According to DFT-LDA, hexagonal Sn3Cu2Au (space group P63/mmc, hexagonal) has a mean density of states in a window of roughly ±0.4 eV centred on EF of 0.329 states/eV per atom.